Task: estimate the rev-vdW-DF2 with HSE06 band edges result for the C_P defect in cubic ordered Ga0.25Al0.75P (P-43m, #215) (ordered alloy, elemental reference states for all atomic chemical potentials) (remark: not checked against measurements).
Answer: formation energy ΔE_f with the Fermi level at the center of the bandgap 1.93 eV and ground-state defect charge for E_F − E_V = E_g/2 -1 e

Q: What does rev-vdW-DF2 with HSE06 band edges give for the Au_Al defect in YAG (Y3Al5O12) (Ia-3d, #230) (Wyckoff position 24d, 4 O neighbors, mean distance 1.77 Å, chemical potentials referenced to the elemental phases (Δμ_i = 0)) (remark: not checked against measurements)?
A: The formation energy ΔE_f with the Fermi level at the center of the bandgap is 9.93 eV and the ground-state defect charge for E_F − E_V = E_g/2 is -1 e.